Simulation summary

According to DFT (LDA), ScAl2N3 (P3m1) (at 4 GPa) has a calculated smallest direct gap of 2.993 eV. According to DD-r2SCANH, zinc germanate (I-42m, tetragonal) has a calculated smallest direct gap of 5.500 eV. Experiment gives Zn2GeO4 (R-3) a band gap of 4.68 eV.